Simulation summary

Calculations on Ca₃Ge₄InLaSn [Pm] with DFT-PBEsol yield a near-Fermi-level density of states (DOS, window half-width ≈ 0.4 eV) of 0.384 states/eV per atom and a mixing enthalpy with respect to P4/m La₄InSnGe₄ and P4/m Ca₄InSnGe₄ of -6.456 meV atom⁻¹.
Calculations on Mg substituting for Ti in TiWMn4 [F-43m] (1 in 4) with BLYP yield a near-Fermi-level density of states (DOS, window half-width ≈ 0.4 eV) of 1.370 states/eV per atom.
With DFT (LDA), we obtain for the neutral hydrogen interstitial (Hᵢ) in Ge₄Si₄Ti₃V [C2] (36 atoms per supercell) a near-Fermi-level density of states (DOS, window half-width ≈ 0.4 eV) of 0.351 states/eV per atom.
Calculations on lutetium on the radium site (Lu_Ra) in radium strontium platinum oxide (Ra₂SrPtO₆) [Fm-3m] (site fraction 1/8) with r²SCAN+SOC yield a near-Fermi-level density of states (DOS, window half-width ≈ 0.4 eV) of 0.531 states/eV per atom.